Simulation summary

Q: What does r2SCAN+rVV10 give for Pb_In in CaAuIn in Pnma, #62 (x_Pb = 25%)?
A: The mean density of states in a window of roughly ±0.4 eV centred on E_F is 0.427 states/eV per atom.

Task: estimate the GGA-PBEsol result for Ti3InAl4N8 in P3m1, #156.
Answer: mean density of states in a window of roughly ±0.4 eV centred on E_F 0.408 states/eV per atom, degree of spin polarisation around E_F 22.22 %, highest spin magnetic moment among all atomic sites 0.582 μ_B and formation energy referenced to the P3m1 phases of TiAlN2 and InAlN2 38.62 meV per atom

Task: estimate the GGA-PBEsol result for neutral As_Ti in ZrTiAs2Te2 in Imm2, #44 (30 atoms per supercell).
Answer: mean density of states in a window of roughly ±0.4 eV centred on E_F 0.321 states/eV per atom

Q: What does r²SCAN give for Hf2TiRu6Fe3C3 in C2/m?
A: The mean density of states in a window of roughly ±0.4 eV centred on E_F is 0.423 states/eV per atom and the formation energy referenced to the P4/mmm phases of HfRu2FeC and TiRu2FeC is 2.890 meV per atom.

Task: estimate the HSE result for Rh_Si in TaSi2 in P3112, #151 (1-in-18 replacement).
Answer: mean density of states in a window of roughly ±0.4 eV centred on E_F 0.283 states/eV per atom

Q: What does r2SCAN+SOC give for neutral v_Mo in Mo4Cr in I4/m, #87 (25 atoms per supercell)?
A: The mean density of states in a window of roughly ±0.4 eV centred on E_F is 0.663 states/eV per atom.

Q: What does GGA-PBEsol give for neutral v_Ni in Sc5RuNi2 in I4/mcm, #140 (32 atoms per supercell)?
A: The mean density of states in a window of roughly ±0.4 eV centred on E_F is 0.983 states/eV per atom.

Q: What does optB88-vdW give for TaSi6C7 in R3m?
A: The mean density of states in a window of roughly ±0.4 eV centred on E_F is 0.153 states/eV per atom.

Task: estimate the revTPSS result for B2 IrAl in Pm-3m.
Answer: mean density of states in a window of roughly ±0.4 eV centred on E_F 0.351 states/eV per atom

Q: What does r2SCAN+rVV10 give for TiO in P-62m, #189 (remark: doubtful: the average over energy may be far from the value at the Fermi level itself, and can even change the other way)?
A: The mean density of states in a window of roughly ±0.4 eV centred on E_F is 0.186 states/eV per atom.

Q: What does TM give for neutral Va_S (site 1 of 3) in a sheet of AgP2VS6 (20 atoms per supercell) (remark: not the ground state)?
A: The mean density of states in a window of roughly ±0.4 eV centred on E_F is 0.225 states/eV per atom, the degree of spin polarisation around E_F is 43.28 %, the M_tot per cell is 3.992 μ_B and the highest spin magnetic moment among all atomic sites is 1.773 μ_B.

Task: estimate the AM05 result for neutral v_Si (site 3 of 4) in Sn2Si4C3Ge3 in Pm, #6 (24 atoms per supercell).
Answer: mean density of states in a window of roughly ±0.4 eV centred on E_F 0.254 states/eV per atom

Task: estimate the LDA result for Zr_Ni (8-fold site) in Ti3Ni4 in R-3, #148 (x_Zr = 12.5%).
Answer: mean density of states in a window of roughly ±0.4 eV centred on E_F 1.085 states/eV per atom

Task: estimate the GGA-PBEsol result for NaLiRu2O4 in Fdd2.
Answer: mean density of states in a window of roughly ±0.4 eV centred on E_F 0.509 states/eV per atom and formation energy referenced to the Pnnm phases of LiRuO2 and NaRuO2 5.408 meV per atom

Q: What does GGA-PBEsol give for Te_P in NiAs-type AlP in P63/mmc, #194 (1-in-18 replacement)?
A: The mean density of states in a window of roughly ±0.4 eV centred on E_F is 0.111 states/eV per atom.

Q: What does HSEsol give for Hf_Ti in TiNb4WC4 in P-1, #2 (1-in-4 replacement)?
A: The mean density of states in a window of roughly ±0.4 eV centred on E_F is 0.319 states/eV per atom.